PbLu2F8 in C2/m was studied in HSE06 hybrid DFT, where its computed minimum direct band gap equals 7.47 eV.
Within r2SCAN+rVV10, Sc2InCl4F3 in P2/m is found to have a computed minimum direct band gap of 3.15 eV.
Cs2BeMn2Se4 (cesium beryllium manganese selenide) in P42/nnm, #134 was studied in HSE06 hybrid DFT, where its computed bandgap equals 3.3 eV.
CsInI2 in R-3m was studied in r2SCAN+rVV10, where its magnetic moment equals 0.0 μB/atom.